{"compound": "Mn(OH)4", "space_group": "Pc, no. 7", "method": "r2SCAN+rVV10", "calculated E_g^dir [eV]": 1.75}
{"compound": "FrCsSe2", "space_group": "P-62m", "method": "DFT-HSE06", "calculated E_g^dir [eV]": 1.98}